Computed values

orthorhombic BaSO4 in Pnma / HSE / formation enthalpy -2.35 eV per atom [experimental value: formation enthalpy -1473 kJ/mol (barite, 298 K)]
monoclinic Hg2SO4 in P2/c / r2SCAN+D3 / formation enthalpy -1.07 eV per atom [experimental value: formation enthalpy -743.1 kJ/mol (monoclinic, 298 K)]